First-principles data

AlCl* + H* → Al* + HCl* on the Al-terminated RuAl(100) surface by RPBE//rev-vdW-DF2 (remark: the path may rise further; only an estimate, as no saddle converged; the top lies below the separated reactants or products) -> barrier height from the separately adsorbed reactants 1.18 eV
amorphous InGaZnO4 quenched at 270 K/ps, O atom (bonded to 1 In, 1 Ga and 2 Zn at 1.91 to 2.19 Å), defect-free, quenched sample 2 by DFT-r2SCAN (remark: such values missed their lab check; a learned potential made the glass) -> ¹⁷O quadrupole coupling C_Q (eQV_zz/h) -2.37 MHz, quadrupole asymmetry parameter η 0.38
cubic Nb (niobium) (space group #229), in tension along [110], other stresses relaxed by DFT-r2SCAN -> length of the most stretched Nb–Nb bond at 0% tensile strain 2.861 angstrom, length of the most stretched Nb–Nb bond at 1% tensile strain 2.879 angstrom, length of the most stretched Nb–Nb bond at 1.75% tensile strain 2.894 angstrom, length of the most stretched Nb–Nb bond at 2.5% tensile strain 2.910 angstrom
Co_3 on NH-terminated TiN(111), NH filling every site of the next N layer, lowest form found, unreacted with the surface by r2SCAN+rVV10 (remark: this method missed its lab check; rests on an intact structure that is metastable against reacting with the surface; an idealized termination) -> energy required to detach a single atom from the cluster onto the bare surface as an isolated adatom 0.88 eV
amorphous In-Zn oxide (In:Zn = 1:3), O atom (neighbours Zn at 1.91 Å (which has 3 O), Zn at 2.00 Å (4 O), Zn at 2.01 Å (4 O), In at 2.14 Å (5 O); 3.08 Å from the defect) at an O vacancy (charge +2; the missing O was bonded to 2 In and 2 Zn; nearest metals In at 2.2 Å, Zn at 2.5 Å, Zn at 2.5 Å, In at 2.7 Å and In at 3.2 Å) by DFT-r2SCAN (remark: such values missed their lab check; a learned potential made the glass) -> ¹⁷O quadrupole coupling C_Q (eQV_zz/h) 2.23 MHz, quadrupole asymmetry parameter η 0.60
the gas-phase dissociative ionization e⁻ + SiMe2(iPr) → SiMe(iPr) + CH3⁺ + 2 e⁻ by ωB97M-V//ωB97X-D3(BJ) (remark: not checked against measurements) -> thermodynamic threshold energy at 0 K 12.34 eV
freestanding HfO2 membrane with (-111) faces and 6 cation layers, derived from the monoclinic P21/c polymorph, bare, doped with 1 N for O and 1 F for O per 44 Å² cell, dopants in the middle layers by r2SCAN+rVV10 (remark: not checked against measurements) -> shortest fluorine–nitrogen distance 3.97 angstrom, mean Δ(bond vector) far from dopants 0.02 angstrom
CuInP2S6-type monolayer of CuInP2Se6, in a form with no polar shift, on the polar form's lattice by DFT-PBEsol (remark: not checked against measurements) -> energy relative to the polar phase 61 meV per 10-atom cell
gas-phase dissociative ionization e⁻ + AlH(OtBu) → AlH + OtBu⁺ (rearranged) + 2 e⁻ by CCSD(T)//ωB97X-D3(BJ) (remark: not checked against measurements) -> thermodynamic threshold energy at 0 K 9.46 eV
non-crystalline In–Ga–Zn oxide with [In]:[Ga]:[Zn] = 1:1:2, O atom (bonded to 3 In and 1 Zn; 3.81 Å from the defect) at an O vacancy holding one H (charge +1; as H on metal; the missing O was bonded to 1 In, 1 Ga and 1 Zn; nearest metals Ga at 1.6 Å, In at 2.1 Å, Zn at 2.4 Å, Zn at 3.2 Å and Zn at 3.3 Å) by DFT-r2SCAN (remark: such values missed their lab check; a learned potential made the glass) -> ¹⁷O quadrupole coupling C_Q (eQV_zz/h) 2.88 MHz, quadrupole asymmetry parameter η 0.32
wurtzite GaN alloyed with Er at 4.17% of the cation sites, stress-free, one quasi-random Ga46Er2N48 cell by r2SCAN+rVV10 (remark: not checked against measurements) -> unit-cell edge length a 3.201 angstrom, unit-cell edge c 5.197 angstrom
alpha-cristobalite SiO2 (101) surface carrying 4.9 × 10¹⁴ single silanols/cm², band of the Si-O stretch of O bonded to Mo and Si (one mode per cell) at the reacting site after the step O-H* + Mo(NtBu)2(NMe2)2 → O-Mo(NtBu)2(NMe2)* + HNMe2, 1.6 nm² cell by rev-vdW-DF2 (remark: not checked against measurements; the product may have lower forms) -> IIR per cell (E ⊥ surface) 140 km/mol
diamond cubic Si (space group Fd-3m), interstitial vanadium (V, which isn't a vacancy) by DFT-r2SCAN (remark: this charge state isn't settled; may be far off, from a poor partition) -> net atomic charge of V from Bader analysis, defect charge state +1 0.93 e, net atomic charge of V from Bader analysis, defect charge state 0 0.78 e
initially clean (100) surface of MgO after 2.8 O per nm² have each been replaced by 2 F, 1.41 nm² cell by r2SCAN+rVV10 (remark: a rebuilt layer, which a real surface needn't reach; from a provisional projection) -> arithmetic mean of the F-Mg ICOHP over added F atoms bonded to 4 Mg -0.98 eV, average covalent bond order ICOBI between F and Mg for newly added F bonded to 4 Mg 0.08
Si0.5Ge0.5(100)-(2×1) with its dimer atoms each bearing one H, etch step (*Ge)2Ge(OH)2 + H2O(g) → (*Ge)Ge(OH)3 + *GeH (H2O breaking the Ge-Ge back bond; once the site has reacted with 1 H2O), 1.22 nm² cell by transition-state theory on HSE06-D3(BJ)//r2SCAN+rVV10 (remark: r2SCAN+rVV10 missed its lab check on barriers; one random arrangement of the alloy) -> log10 of the rate per empty site in s⁻¹ for gas-phase reactant at 1 Torr crossing the barrier at 25 °C -16.7, log10 of the rate per empty site in s⁻¹ for gas-phase reactant at 1 Torr crossing the barrier at 250 °C -8.4, log10 of the rate per empty site in s⁻¹ for gas-phase reactant at 1 Torr crossing the barrier at 600 °C -3.9, log10(k/s⁻¹) from the adsorbed state at 25 °C -12.8, log10(k/s⁻¹) from the adsorbed state at 250 °C -1.8, log10(k/s⁻¹) from the adsorbed state at 600 °C 4.1
gas-phase dissociative ionization e⁻ + LaCl3(OMe2) → LaCl3 + Me2O⁺ + 2 e⁻ by B2GP-PLYP-D3(BJ)//ωB97X-D3(BJ) (remark: not checked against measurements) -> thermodynamic threshold energy at 0 K 11.13 eV
polar orthorhombic (Pca21) Hf0.5Zr0.5O2 with Ti on 6.25% of the cation sites, (001) film at +3% biaxial strain, one quasi-random Hf15Zr15Ti2O64 cell, lowest unconstrained path found for polarization reversal in 32 formula units by r2SCAN+rVV10 (remark: not checked against measurements; the path passes a structure below both polar states; its saddle is one of uniform reversal) -> polarisation switching barrier 4.6 meV per formula unit
La2O3(0001) (hexagonal, hydroxylated, 10.0 OH/nm²), band of the bend of OH bonded to three La (the highest in wavenumber of 6 such; one mode per cell), 1.2 nm² cell by r2SCAN+rVV10 (remark: not checked against measurements; one of several forms of this termination) -> IIR per cell (E ⊥ surface) 0.1 km/mol
gas-phase dissociation SnMe2(iPr) → SnMe2 + iPr by r2SCAN-D4//ωB97X-D3(BJ) (remark: not checked against measurements) -> bond dissociation energy at 0 K 1.25 eV
Ge:Hf0.5Zr0.5O2 in the antipolar Pbca phase, 18.8 cation% Ge, stress-free, one quasi-random Hf13Zr13Ge6O64 cell by r2SCAN+rVV10 -> Ge effective coordination number 5.2, mean bond length around Ge 1.895 angstrom, Hf effective coordination number 6.6, mean bond length around Hf 2.126 angstrom, Zr effective coordination number 6.7, mean bond length around Zr 2.137 angstrom
an isolated pair of neutral He and F atoms, lowest electronic state found by scalar-relativistic r2SCAN -> gap from the lowest to the next electron configuration found with the atoms 1.6 Å apart 0.77 eV, gap from the lowest to the next electron configuration found with the atoms 1.8 Å apart 0.36 eV, gap from the lowest to the next electron configuration found with the atoms 2 Å apart 0.17 eV, gap from the lowest to the next electron configuration found with the atoms 2.2 Å apart 0.08 eV
gas-phase reaction ZnMe(SiCl3) → ZnMe + SiCl3 by CCSD(T)//PBE0-D3(BJ) -> bond dissociation energy at 298 K (as an enthalpy) 308.5 kJ mol⁻¹
the aqueous reaction HF + H14Si9 (SMILES [SiH2]1[SiH]2[SiH2][SiH]3[SiH2][SiH]1[SiH2][SiH]3[SiH2]2) → H15FSi9 (SMILES F[SiH]1[SiH2][SiH]2[SiH2][SiH2][SiH2][SiH]([SiH2]1)[SiH2]2), undissociated molecules at 1 mol/L in pure water, no explicit solvent by LC-ωPBE-D3(BJ)/SMD//B3LYP-D4 (remark: checked against only a few measurements; the continuum hydrates HF too weakly) -> G(products) − G(reactants) at 25 °C -59.8 kJ mol⁻¹
non-crystalline In–Ga–Zn oxide with [In]:[Ga]:[Zn] = 5:1:6, Zn atom (bonded to 4 O; 3.81 Å from the defect) at an O vacancy (charge +2; the missing O was bonded to 1 In, 1 Ga and 2 Zn; nearest metals Zn at 2.0 Å, Ga at 2.1 Å, In at 2.3 Å, Zn at 2.8 Å and Zn at 3.0 Å) by DFT-r2SCAN (remark: not checked against measurements; a learned potential made the glass; without the cell's charged background, about 0.2 eV higher per unit of positive charge; with the core hole its sign may differ) -> initial-state contribution to the Zn 1s binding energy shift from the average over Zn atoms in the defect-free film 0.07 eV, initial-state ΔBE(Zn 1s) vs. the same atom without the defect 0.19 eV
free pair of neutral nitrogen and arsenic atoms, lowest electronic state found, relative to the separate atoms by scalar-relativistic Hartree-Fock (remark: not checked against measurements) -> interaction energy at a separation of 0.9 Å 63.23 eV, interaction energy at a separation of 1 Å 36.45 eV, interaction energy at a separation of 1.1 Å 19.74 eV, interaction energy at a separation of 1.2 Å 9.766 eV, interaction energy at a separation of 1.3 Å 4.135 eV, interaction energy at a separation of 1.4 Å 1.248 eV
a-Al2O3 functionalized with OH at 7.2 groups/nm², C atom (in C3H7Cl2Si; bonded to 2 H and 2 C) of reacted Si(nPr)Cl3 (split into C3H7Cl2Si (on O) and Cl (with no bond to the surface)), coverage 0.90 per nm² by r2SCAN+rVV10 (remark: one small patch, and a learned potential made the glass; the surface is metastable, as it has a lower form; other products may be lower) -> minimum C–H bond length 1.09 angstrom, d_max(C–H) 1.10 angstrom, min. C-C bond distance 1.52 angstrom, longest C–C bond length 1.54 angstrom, height above the topmost non-hydrogen atom of the adsorbate-free surface 2.4 angstrom
the transition state of the gas-phase ligand exchange SiH(CH3)3 + SiH2Cl2 → SiCl(CH3)3 + SiH3Cl, singlet path by ωB97X-D3(BJ) -> breaking Si–H bond length 1.74 angstrom, MBO(Si–H) for the breaking bond 0.35, breaking Si–Cl bond length 2.43 angstrom, MBO(Si–Cl) for the breaking bond 0.54, Si···Cl separation in the nascent bond 2.54 angstrom, Mayer bond order between the bond-forming Si and Cl atoms 0.46
the sublimation Re2(CO)10(s) → Re2(CO)10(g), molecular crystal, space group C2/c, 2 formula units per primitive cell by rev-vdW-DF2 (remark: this method missed its lab check on differences between like compounds; this functional's sublimation energies depend on the pseudopotentials) -> vibrationless sublimation energy Δ_subE at 0 K 90.3 kJ mol⁻¹, subl. enthalpy (298 K) 85.6 kJ mol⁻¹, energy cost of breaking up the lattice into free molecules without geometry relaxation 98.3 kJ mol⁻¹, energy change on relaxing an isolated molecule from its crystal geometry -8.0 kJ mol⁻¹
FeB-type TiSi(100), Ti termination, smooth bare surface, cut with its top layer 0.86 Å above the next (Si) layer, primitive surface cell by LAK + Boltzmann transport (remark: the same calculation in r2SCAN missed its lab check on pure metals) -> diffusivity of surface scattering, 1 - p (0 if perfectly specular) 0.263, dρ/d(1/t) per surface in the thick-film limit, averaged over transport directions 15.14 μΩ cm nm, thickness-normalized surface resistivity contribution, Δρ·t per surface, thick film, [010] current direction 16.53 μΩ cm nm, thickness-normalized surface resistivity contribution, Δρ·t per surface, thick film, [001] current direction 13.75 μΩ cm nm, diffuse scattering fraction 1 - p before relaxation (0 for specular scattering) 0.241, excess resistivity × film thickness per surface, thick-film limit, assuming completely diffuse surface scattering 57.61 μΩ cm nm
substitutional S at a site 1.9 Å below the Pd(100) surface, S relaxes off the site by RPBE on rescaled rev-vdW-DF2 geometries (remark: the same calculation in rev-vdW-DF2 missed its lab check on pure metals) -> substitutional formation energy E_f (μ_S from gaseous H2S minus H2, μ_Pd from bulk solid Pd) -0.06 eV, segregation energy relative to the equivalent site 3.9 Å below the surface (negative if this site is favored) -0.51 eV
cyclo-CH2CH2CH2CH2CHCH adsorbed on Mo(111) by rev-vdW-DF2 -> smallest bond length between C of the adsorbate and Mo of the surface 2.29 angstrom, smallest bond length between H of the adsorbate and Mo of the surface 2.10 angstrom, C-H bond length of the adsorbed species 1.14 angstrom, largest C-C bond length inside the adsorbate 1.55 angstrom
pristine W(110), methoxo(methyl)bis(methylcyclopentadienyl)hafnium adsorbed on a full inhibitor layer of bis(dimethylamino)dimethylsilane (bound by SiMe2(NMe2)2 → SiC4H12N* + C2H6N*; 1.3 per nm²), 1.48 nm² cell by transition-state theory on r2SCAN+rVV10 (remark: not checked against measurements; with estimated vibrations) -> Ea(molecular desorption, 250 °C) in the Arrhenius rate law 0.68 eV, base-10 logarithm of the Arrhenius A factor for non-dissociative desorption in s⁻¹ at 250 °C 18.8, log10 k_des (k_des in s⁻¹) for desorption of the intact molecule at 150 °C 10.6, log10 k_des (k_des in s⁻¹) for desorption of the intact molecule at 250 °C 12.2